We ran PBEsol on MgTi (space group P4/nmm, #129) and found that its average volume per atom is 19.0 Å³/atom.
When Pt₅In₂ (010) (space group Cccm, #66) (12.2 Å thin film) is calculated with PET-MAD-S 1.6 (machine-learned potential), the γ_surf is 1.63 J/m².